Calculated properties

| Crystal | Space group | Case | Method | Remark | Result |
|---|---|---|---|---|---|
| MgAs2 | I4122 | T/K = 600 | r²SCAN | - | phonon thermal conductivity in the a direction inside one 100 nm grain 1.9 W/m-K; intragrain lattice thermal conductivity along b for a grain size of 100 nm 1.9 W/m-K; lattice thermal conductivity along the c axis within a single 100 nm grain 3.2 W/m-K |
| Y2Pt2O7 | Fd-3m | T/K = 300 | r²SCAN | - | frequency at which the normalised accumulated lattice thermal conductivity reaches 50% 54 cm⁻¹; frequency at which the normalised accumulated lattice thermal conductivity reaches 90% 123 cm⁻¹ |
| hafnium trisulfide (HfS3) | P21/m | - | r²SCAN + SOC | - | equilibrium electron-hole pair density of the undoped crystal at 900 K 3.3e+16 cm⁻³ |
| ZnBe3Te4 | P-43m | - | r²SCAN | - | maximum thickness-shear-mode (TSM) coupling coefficient k² 1.0 %; maximum effective transverse piezoelectric coefficient e31,f 0.19 C/m2; max. energy harvesting FoM 0.5 GPa |
| thulium vanadate (TmVO4) | I41/amd | - | r²SCAN | - | rms displacement of Tm along c at 298 K 0.064 Å; u_rms of Tm perpendicular to c at 298 K 0.068 Å; rms displacement of V along c at 298 K 0.058 Å; u_rms of V perpendicular to c at 298 K 0.068 Å; rms displacement of O along c at 298 K 0.085 Å; u_rms of O perpendicular to c at 298 K 0.097 Å |
| TbIr2Ge2 | P4/nmm | - | r²SCAN | - | average vibrational frequency of the terbium atoms 84 cm⁻¹; average vibrational frequency of the iridium atoms 122 cm⁻¹; average vibrational frequency of the germanium atoms 202 cm⁻¹ |
| LiNbO3-type zinc metastannate | - | T/K = 600 | r²SCAN | - | frequency at which the normalised accumulated lattice thermal conductivity reaches 50% 65 cm⁻¹; frequency at which the normalised accumulated lattice thermal conductivity reaches 90% 226 cm⁻¹ |
| Hf3Te2 | I4/mmm | - | PBEsol + SOC | - | r.m.s. band velocity at the Fermi level 0.44 ×10⁶ m/s; Allen–Dynes logarithmically averaged phonon energy 8.2 meV; Allen–Dynes root-mean-square phonon frequency ω2 10 meV; λ⟨(ħω)²⟩ 41 meV²; λ-weighted median phonon energy 6.8 meV; maximum phonon energy 22 meV |
| double perovskite Sr2HoRuO6 | - | T/K = 600 | r²SCAN | - | κL 1.8 W/m-K; κ_lat without phonon-isotope scattering 1.8 W/m-K; κ_lat (grain size 100 nm) 1.6 W/m-K; phonon thermal diffusivity Dph 0.64 mm²/s; constant-volume volumetric heat capacity ρc_v 2.88 MJ/(m³ K); heat-capacity-weighted anharmonic phonon linewidth as a percentage of frequency 6.2 |
| Ba3ScTe5 | P63/mcm | hole-type charge carriers | r²SCAN + SOC | The undoped crystal's own electrons and holes change the coefficient by 10 μV/K or more up to 10²⁰ per cm³ at 300 K, up to 10²¹ at 600 K and up to 10²¹ at 900 K, and the second set's often at heavier doping and lower temperature too. Those values, of which some even have their sign reversed, hang on the overlap, and on giving electrons and holes the same relaxation time. r2SCAN can close a real gap. HSE06 gives these bands no gap | thermopower at 300 K for a doping level of 1e+18 cm⁻³ -4 uV/K; thermopower at 300 K for a doping level of 1e+19 cm⁻³ -4 uV/K; thermopower at 300 K for a doping level of 1e+20 cm⁻³ 0 uV/K; thermopower at 300 K for a doping level of 1e+21 cm⁻³ -2 uV/K |
| BaNiCr2O8 | R-3 | - | r²SCAN+U | - | cv at 298 K 0.510 J/g·K |
| lithium tetrafluoroborate (LiBF4) | P3121 | - | r²SCAN | - | frequency of the highest phonon mode 1162 cm⁻¹; maximum ωLO(Γ) 1162 cm⁻¹; phonon band center 452 cm⁻¹; Debye temperature ΘD based on the mean phonon frequency ⟨ω⟩ 867 K; largest frequency gap in the phonon band structure 233 cm⁻¹; zero-point energy 84.1 meV/atom |
| MgFeV(P2O7)2 | P1 | T/K = 300 | r²SCAN+U | - | cubic anharmonic force as a percentage of the harmonic force at classical thermal displacements 13; Γ_4ph as a percentage of Γ_total for heat-carrying phonons 15; Wigner coherence term as a percentage of total κL 12 |
| Zn2InSbO6 | R3 | - | r²SCAN | signs depend on the cell's orientation | piezoelectric charge constant (d11) -2.3 pC/N; piezoelectric charge constant (d14) -0.5 pC/N; piezoelectric charge constant (d15) -5.9 pC/N; piezoelectric charge constant (d22) -0.1 pC/N; piezoelectric charge constant (d31) -1.8 pC/N; piezoelectric charge constant (d33) -0.5 pC/N |
| La3AgSiS7 | P63 | electron transport | r²SCAN + SOC | - | thermopower at 600 K for a doping level of 1e+18 cm⁻³ -628 uV/K; thermopower at 600 K for a doping level of 1e+19 cm⁻³ -429 uV/K; thermopower at 600 K for a doping level of 1e+20 cm⁻³ -231 uV/K; thermopower at 600 K for a doping level of 1e+21 cm⁻³ -39 uV/K |
| NiGaO3 | P-1 | - | r²SCAN+U and HSE06 | - | static dielectric constant ε0 13 |